DFT results

Ga$_9$K$_7$S$_{16}$ (P$\bar{1}$); r²SCAN+rVV10; ρ 3.01 g cm⁻³; E$_{hull}$ (compound itself excluded from the hull) 29 meV per atom; atomization energy per atom 3.76 eV atom⁻¹